[SevenNet-0 (machine-learned potential)] Ag4TeO5 (space group I4/m): enthalpy of formation = -0.5 eV/atom